crystal; system; method; remark; result
Si0.56Y0.31B0.13O1.78 glass; -; r²SCAN+rVV10; a learned potential made the glass; "harmonic heat capacity (500 K) 0.767 J/(g K); harmonic heat capacity (600 K) 0.811 J/(g K)"
amorphous Ge48In11S25Se16; -; r²SCAN+rVV10; "a learned potential made the glass; this method failed its lab check; its conductivities tend to be low"; Allen-Feldman thermal conductivity (600 K) 0.255 W/(m K)
amorphous Hf50Lu30La12Si8 oxide; -; r²SCAN+rVV10; "a learned potential made the glass; this method failed its lab check; its conductivities tend to be low"; "Allen-Feldman thermal conductivity at 300 K 0.748 W/(m K); thermal diffusivity at 300 K 0.312 mm²/s"
silicon boron oxynitride glass (Si0.87B0.13O1.336N0.399); -; r²SCAN+rVV10; a learned potential made the glass; "harmonic heat capacity (100 K) 0.241 J/(g K); harmonic heat capacity (150 K) 0.392 J/(g K); harmonic heat capacity (200 K) 0.524 J/(g K); harmonic heat capacity (250 K) 0.638 J/(g K); harmonic heat capacity (300 K) 0.736 J/(g K); harmonic heat capacity (400 K) 0.887 J/(g K)"
La0.53Si0.26Al0.21O1.63 glass; -; r²SCAN+rVV10; a learned potential made the glass; "harmonic heat capacity (500 K) 0.507 J/(g K); harmonic heat capacity (600 K) 0.527 J/(g K)"
Ga0.79Si0.21Ox glass; -; r²SCAN+rVV10; a learned potential made the glass; "mean Born charge (Ga) 2.91 e; mean Born charge (O) -1.86 e; mean Born charge (Si) 3.24 e"
silicon lanthanum oxynitride glass (Si0.63La0.37O1.105N0.473); -; r²SCAN+rVV10; a learned potential made the glass; "Cahill-Pohl minimum thermal conductivity at 300 K 0.95 W/(m K); Cahill-Pohl minimum thermal conductivity at high temperature 1.1 W/(m K); longitudinal speed of sound 5.42 km/s; transverse speed of sound 2.83 km/s"
indium-oxygen glass (40 at.% In and 60 at.% O); Mn_{In} defect, averaged over sites; DFT-HSE06; "this method missed its lab check; a learned potential made the glass; only 1 of 6 sites gave a value"; "vertical level above valence band (charge +1 to 0) 2.87 eV; vertical level below conduction band (charge +1 to 0) -0.66 eV"